Calculations on Hg2Zn3S2Te3 (Imm2) (+2% uniaxial strain along [100]) with HSE12+SOC yield a theoretical band-gap energy of 0.9 eV.
Calculations on hexagonal SrCuBi (No. 194) with DFT (PBEsol) yield a frequency of the lowest Γ-point optical mode (negative values denote imaginary frequencies) of 45.08 cm^-1.